formula & system & theory & remark & barrier to migrate 10 Å from its lowest site [eV] \\
\hline
an extra Na atom in amorphous MgSiO3 & charge +1, mean over cells & HSE06 on r2SCAN geometries & not checked against measurements; a learned potential made the glass & 2.21 \\